Calculated properties

We ran evGW0@PBEsol on As1 Cd2 P3 (C2) and found that its calculated bandgap energy is 1.09 eV. When Ag2 As2 Hf1 (P-3m1) is calculated with PET-OMat-S (machine-learned potential), the volume is 20.3 Å3/atom.